formula & case & theory & remark & σ_MT(E = 100 eV) [Å²] & σ_MT(E = 300 eV) [Å²] & σ_MT(E = 1000 eV) [Å²] & σ_MT(E = 3000 eV) [Å²] \\
\hline
an isolated pair of neutral Sc and Co atoms & lowest electronic state found, classical scattering by the repulsive part of the potential, by centre-of-mass energy & scalar-relativistic LDA & not checked against measurements & 2.80 & 1.77 & 0.988 & 0.495 \\